First-principles data

Crystal  Space group  Method  Result
FeCrO2Br2  Pmm2, orthorhombic  r2SCAN+U+rVV10  on-site magnetic moment m_Cr 2.45 Bohr magnetons
calcium ruthenium trioxide  R-3c, rhombohedral  r2SCAN meta-GGA  on-site magnetic moment m_Ru 1.14 Bohr magnetons; on-site magnetic moment m_O 0.16 Bohr magnetons
CrNi7  P4/mmm, tetragonal  r2SCAN meta-GGA  on-site magnetic moment m_Cr -2.56 Bohr magnetons
Ca2LaMn2O7  I4/mmm, tetragonal  r2SCAN+U  on-site magnetic moment m_Mn 3.00 Bohr magnetons
Ac2PuO6  Pnnm  r2SCAN meta-GGA  on-site magnetic moment m_Pu 1.97 Bohr magnetons
Fe13Co2  C2/m, monoclinic  r2SCAN meta-GGA  on-site magnetic moment m_Co 1.94 Bohr magnetons
Ba2AmTaO6  C2/m  r2SCAN meta-GGA  on-site magnetic moment m_Am 5.35 Bohr magnetons
NiPt5  Cmmm, orthorhombic  r2SCAN meta-GGA  on-site magnetic moment m_Ni 1.23 Bohr magnetons
Pu2Ti2O5Se2  I4/mmm  r2SCAN meta-GGA  on-site magnetic moment m_Pu 4.35 Bohr magnetons; on-site magnetic moment m_Ti 0.13 Bohr magnetons; on-site magnetic moment m_Se -0.08 Bohr magnetons
K2PuSbTe4  P2/m, monoclinic  r2SCAN+rVV10  on-site magnetic moment m_Pu 4.97 Bohr magnetons
BaAgPuTe3  Cmcm  r2SCAN+rVV10  on-site magnetic moment m_Pu 4.97 Bohr magnetons
Co4Pt  I4/m, tetragonal  r2SCAN meta-GGA  on-site magnetic moment m_Co 2.04 Bohr magnetons; on-site magnetic moment m_Pt 0.40 Bohr magnetons
LaScZn3  Cmcm, orthorhombic  r2SCAN meta-GGA  on-site magnetic moment m_La 0.10 Bohr magnetons; on-site magnetic moment m_Sc 0.13 Bohr magnetons
Zr3Cu2Zn  P4/mmm, tetragonal  r2SCAN meta-GGA  on-site magnetic moment m_Cu 0.08 Bohr magnetons
Tl8PaSe6  R-3, rhombohedral  r2SCAN+rVV10  on-site magnetic moment m_Pa 0.96 Bohr magnetons
Li2TlMnCl6  P-1, triclinic  r2SCAN+U+rVV10  on-site magnetic moment m_Mn 3.81 Bohr magnetons